First-principles data

Crystal & Functional & Remark & Bond dissociation energy at 0 K [eV] \\
\hline
gas-phase dissociation SiH(OMe)3 → Si(OMe)3 + H & ωB97M-V//ωB97X-D3(BJ) & not checked against measurements & 4.17 \\